Calculated properties

Crystal	Case	Method	Remark	log10 of the relative uptake rate on Cu(111) versus SiO2 at 150 °C	log10 of the relative uptake rate on Cu(111) versus SiO2 at 250 °C
bare Cu(111) vs. a-SiO2 (4.1 OH/nm²)	initial uptake of bis(cyclopentadienyl)cobalt after the inhibitor (dimethylamino)trimethylsilane (100 Pa; a full layer wherever it stays), precursor partial pressure 10 Pa	transition-state theory on optB88-vdW//r2SCAN+rVV10 (no better than guessing on published processes)	r2SCAN+rVV10 missed its lab check on sticking probabilities; first steps on ideal surfaces, not a film's selectivity; one patch of a glass that a learned potential made; the slab has a lower form; this approach missed its lab check on selectivity; uptake on Cu(111) may be too high; uptake on SiO2 is rough	26.3	21.1